{"formula": "ordered Hf0.5Ti0.5N", "sg": "Pmmn, No. 59", "case": "(001) surface, 12.5 Å thick film", "xc": "PBE", "surface energy σ [J/m^2]": 2.78}
{"formula": "Ga3PAs2", "sg": "Imm2, No. 44", "case": "(010) surface, 11.8 Å thick film", "xc": "PBEsol", "surface energy σ [J/m^2]": 0.70}
{"formula": "ordered Hf0.5Zr0.5C", "sg": "R-3m, No. 166", "case": "(10-10) surface, 5.7 Å thick film", "xc": "PBEsol", "surface energy σ [J/m^2]": 4.04}
{"formula": "LaSH", "sg": "P4/nmm, No. 129", "case": "(100) surface, 8.1 Å thick film", "xc": "PET-OMat-S (machine-learned potential)", "surface energy σ [J/m^2]": 0.90}
{"formula": "ordered Mg0.5Zn0.5O", "sg": "P3m1, No. 156", "case": "(11-20) surface, 6.6 Å thick film", "xc": "PET-MAD-S 1.6 (machine-learned potential)", "surface energy σ [J/m^2]": 1.34}
{"formula": "B20 nickel monosilicide", "case": "(001) surface, 4.5 Å thick film", "xc": "r2SCAN", "surface energy σ [J/m^2]": 1.02}
{"formula": "NiGe (nickel monogermanide)", "sg": "R-3m, No. 166", "case": "(11-20) surface, 7.0 Å thick film", "xc": "PBEsol", "surface energy σ [J/m^2]": 1.03}
{"formula": "ordered AgGa0.5Al0.5O2", "sg": "P-3m1, No. 164", "case": "(11-20) surface, 6.0 Å thick film", "xc": "PBE", "surface energy σ [J/m^2]": 0.77}
{"formula": "Al2CuIr", "sg": "Cmme, No. 67", "case": "(110) surface, 6.5 Å thick film", "xc": "rev-vdW-DF2", "remark": "doubtful: it includes the strain energy of another functional's geometry", "surface energy σ [J/m^2]": 1.84}
{"formula": "quartz-type germanium oxide", "case": "(0001) surface, 7.6 Å thick film", "xc": "AM05", "surface energy σ [J/m^2]": 0.81}
{"formula": "NbP2 (niobium diphosphide)", "sg": "C2/m, No. 12", "case": "(100) surface, 11.6 Å thick film", "xc": "PBEsol", "surface energy σ [J/m^2]": 2.43}
{"formula": "ordered In0.5Ga0.5Sb", "sg": "P3m1, No. 156", "case": "(11-20) surface, 4.5 Å thick film", "xc": "PBEsol", "surface energy σ [J/m^2]": 0.38}
{"formula": "A-type lutetium(III) oxide", "sg": "P-3m1, No. 164", "case": "(0001) surface, 11.5 Å thick film", "xc": "PBEsol", "remark": "doubtful: it includes the strain energy of another functional's geometry", "surface energy σ [J/m^2]": 0.92}
{"formula": "B2NP", "sg": "R3m, No. 160", "case": "(11-20) surface, 10.1 Å thick film", "xc": "rSCAN", "remark": "doubtful: it includes the strain energy of another functional's geometry", "surface energy σ [J/m^2]": 0.44}
{"formula": "half-Heusler NiTiSi", "case": "(110) surface, 5.9 Å thick film", "xc": "PBEsol", "surface energy σ [J/m^2]": 2.62}
{"formula": "CdLi3", "sg": "Fm-3m, No. 225", "case": "(110) surface, 7.0 Å thick film", "xc": "PBEsol", "surface energy σ [J/m^2]": 0.68}